Computed values

formula, symmetry, system, theory, remark, result
beryllium diphosphide, #15, -, "HSE06 with spin-orbit coupling where it matters, at 300 K", -, density-of-states mass of the holes in HSE06 0.67 mₑ
Ag24S8ClF7, #146, (01-12) surface, DFT (r2SCAN), -, surface energy 0.26 J/m2
DyGa3, #166, -, DFT (r2SCAN), -, shear modulus 50 GPa; Young's modulus 123 GPa
K2Sb4S7, C2/c, (20-1) surface, r2SCAN+rVV10, -, surface energy 0.38 J/m2
PtAg24Sn7, #44, -, DFT (r2SCAN), -, net magnetic moment 0.00 μB/atom
TiTaN2, #123, -, DFT (r2SCAN), -, share of the equilibrium shape on {001} 31.2 %
Ti2ZnN, #63, -, DFT (r2SCAN), −2.52 eV on another face, adsorption energy of Cl by r2SCAN -1.869 eV
Sc3Rh4Ga, R-3m, (01-15) surface, DFT (r2SCAN), -, work function 3.60 eV